crystal, system, theory, remark, "overall permeation barrier along the optimal minimum-energy path (MEP) through the glass, referenced to the isolated gas species [eV]", "diffusion barrier (highest point on the lowest-barrier path through the glass, relative to the lowest-energy site) [eV]"
amorphous Al3O3N, "one triplet O2 molecule, at one cell's bottleneck, in a ring of 5 Al and 5 O atoms, centred 1.22 Å from the nearest atom of the undisturbed glass, closest contact O to O 1.98 Å", rev-vdW-DF2 on r²SCAN+rVV10 geometries, "not checked against measurements; a learned potential made the glass; bonds of the glass change; the search can miss sites where the gas takes an electron or reacts; for the intact gas, which may also react with the glass; the gas is partly an ion, which semilocal DFT favours; some of the gas's spin passes to the glass; a lower path may be missing", 5.07, 3.86